Computed values

Compound, Symmetry, Theory, Upper bound on the polar well depth [meV atom⁻¹], Excess energy of the non-polar reference phase over the polar crystal [meV atom⁻¹]
BaSrMgSb2, Cmc21, r2SCAN+rVV10, 48.0, 48.0
wurtzite CuH, -, r²SCAN, 48.3, 48.3
In4Se3S, Pmn21, r2SCAN+rVV10, 21.0, 21.0